DFT results

Calculations on ruthenium (Fm-3m, cubic) (in shear on (001) along [100], other stresses relaxed) with r2SCAN (remark: not checked against measurements; in r2SCAN an instability sets in before the peak) yield a γ_eng at τ_peak of 21.9 %. With r2SCAN, we obtain for scandium trialuminide (Pm-3m, cubic) (L12 structure, in shear on (110) along [001], other stresses relaxed) (remark: not checked against measurements; in r2SCAN an instability sets in before the peak) a γ_eng at τ_peak of 35 %.